DFT results

Formula & Symmetry & System & Theory & Remark & Result \\
\hline
oxidative addition reaction RhCl3 + PH3 → RhH(PH2)Cl3 in the gas phase & - & - & ωB97X-D3(BJ) & a ground state's spin is unsure; spin-contaminated & activation entropy at 298 K and 1 bar (from separated reactants, singlet path) -147.5 J/(mol K); zero-point contribution to the activation enthalpy (from separated reactants, singlet path) 2.9 kJ/mol \\
amorphous In-Ga oxide (In:Ga = 2:1) & - & O atom (bonded to 2 In and 2 Ga at 1.84 to 2.31 Å), defect-free, quenched sample 8 & r²SCAN with semicore states & such values missed their lab check; a learned potential made the glass & quadrupole coupling C_Q of ¹⁷O -1.59 MHz \\
single adsorbed Re atom on θ-TaN(0001) bearing a full NH layer at the next N positions & - & no reaction with the surface & RPBE & the same calculation in r2SCAN+rVV10 missed its lab check; rests on an intact structure that is metastable against reacting with the surface; an idealized termination & binding energy against the free atom (positive if bound) 2.28 eV \\
amorphous In-Ga-O with In:Ga = 3:1 & - & In atom (bonded to 6 O at 2.09 to 2.31 Å), defect-free, melt-quenched sample 6 & r²SCAN with semicore states & such values missed their lab check, which had only other elements; a learned potential made the glass & quadrupole coupling C_Q of ¹¹⁵In 240 MHz \\
monoclinic O2Zr & P21/c & lanthanum–vacancy complex (La_Zr–V_O), charge 0, spin 1/2, on the O site with 3 Zr at a mean 2.09 Å, about C1 symmetry, nucleus: Zr with 6 O at 2.07 to 2.17 Å, 3.6 Å from the atom with the most spin & HSE & not checked against measurements & quadrupole coupling eQVzz/h of ⁹¹Zr -55.8 MHz; field-gradient asymmetry η 0.23 \\
AlIr & Pm-3m & vacancy-mediated zinc diffusion, Al-site substitutional–vacancy pair, vacancy also on the Al site & r²SCAN & not checked against measurements; the ideal crystal is unstable in this method & solute-vacancy binding energy (positive if they attract) -0.15 eV \\
reconstructed bare monoclinic HfO2(001) with O then replaced by 2 F at 8.5 per nm² & - & recoil ejection of HfF from the surface, HfF given 6.349 eV along the outward surface normal as one unit, bound to the surface by 1 Hf-O and 5 Hf-F bonds, Hf 1.57 Å beneath the top atom, 1.06 nm² cell, T = 0 K, one MD run & r²SCAN molecular dynamics & may be off, as the trajectory didn't conserve energy well & gain in potential energy (at 23.04 fs) 1.02 eV; gain in potential energy (at 47.04 fs) 2.01 eV; gain in potential energy (at 77.04 fs) 2.51 eV; gain in potential energy (at 116.04 fs) 3.17 eV; gain in potential energy (at 167.04 fs) 3.58 eV; gain in potential energy (at 229.57 fs) 4.32 eV \\
bare Mo(110) & - & band of the C-C stretch of CH2 bonded to C and two Mo (mixed with the wag of CH2 bonded to C and two Mo; one mode per cell) at the reacting site after the step Et* → CH2=CH2* + H* (earlier: Et is adsorbed alone), 1.1 nm² cell & rev-vdW-DF2 & such values missed their lab check in r2SCAN+rVV10; the product may have lower forms & harmonic wavenumber 940 cm-1 \\
Ni interstitial in a-ZrO2 & - & ground-state site in each structural model, averaged over models & r²SCAN+rVV10 on r²SCAN geometries & not checked against measurements; a learned potential made the glass & transition level above valence band (+3/+2) 0.52 eV; transition level above valence band (+2/+1) 2.61 eV; transition level above valence band (+1/0) 3.13 eV \\
Ru & P63/mmc & tungsten as a solute on the (0001) face, W adsorbed at a terrace hcp site, unreconstructed stepped (01-19) surface with the A step (close-packed, square microfacet), 10.5 Å mean terrace width, A/B steps alternating, 1 W every 8.1 Å along the step direction & RPBE on rescaled PBEsol geometries & - & magnetic moment of W 0.0 μB \\
the aqueous equilibrium [V(H2O)6]³⁺ + C2H4O7P2⁴⁻ ⇌ [V(C2H5O7P2)(OH)(H2O)3]⁻ + 2 H2O & - & ligand, in any protonation state: 1-hydroxyethane-1,1-diphosphonate & r²SCAN-D4/SMD//B3LYP-D4 with no outer waters & the same calculation in ωB97M-V/SMD missed its lab check; the method's mean absolute error on like measurements is 10.1 log units & log10 of the binding constant at 25 °C 54.7 \\
P diffusing along the Rh(111)/TiN(111) CSL interface (N termination) & - & near-coincidence 16:13 cell, rotated through 13.9°, TiN layer under -0.4% and -0.4% in-plane strain & r²SCAN & this method missed its lab check; an idealized interface & segregation energy from its most stable site in bulk Rh (negative if bound) -1.02 eV \\
organosilicate glass (SiCOH) with one methyl group to each Si (modelled as Si22C22O33H66) & - & reaction Si-CH3 + CH3OH → Si-OCH3 + CH4 of one molecule with one Si-CH3 bond, at one 1.85 Å bond picked for a low product, with the attacked Si bonded to 3 O and 1 C, and the leaving C to 3 H and 1 Si at angles of 111°, 111° and 112° to the bond & rev-vdW-DF2 on r²SCAN+rVV10 geometries & not checked against measurements; the glass is a bond-switching model & energy of the molecule beside the bond before it reacts (relative to the free gas and the empty glass) 0.06 eV \\
the reaction SiClI2* → SiClI* + I* on Si-terminated C49-TiSi2(021) (axes a < c < b) & - & - & harmonic transition-state theory on optB88-vdW//rev-vdW-DF2 & the same calculation in rev-vdW-DF2 missed its lab check on barriers; the surface itself rearranges; further bonds break past the saddle & log10 of the backward rate constant in s⁻¹ (300 °C, per site at unit coverages) 6.2 \\
an O vacancy in amorphous In-Sb oxide (In:Sb = 5:1) & - & mean over sites & HSE06 (relaxed in HSE06) + transition-state theory with r²SCAN prefactors & a learned potential made the glass; not checked against measurements & log10 of the lowest-barrier hop's rate per second (charge +2, the vacancy moves, at 100 °C) 5.8; log10 of the lowest-barrier hop's rate per second (charge +2, the vacancy moves, at 250 °C) 7.8; log10 of the lowest-barrier hop's rate per second (charge +2, the vacancy moves, at 400 °C) 9.0 \\
Al3Nb & I4/mmm & P bound to the Al vacancy, lowest-energy Al site, P coordinated by 8 Al and 4 Nb, vacancy formation energy included, P from PH3 with H2 released, Al referenced to the pure element & r²SCAN+rVV10 on rescaled r²SCAN geometries & not checked against measurements & solution energy (without zero-point energy) 0.56 eV; solution energy (with zero-point energy from r2SCAN) 0.36 eV \\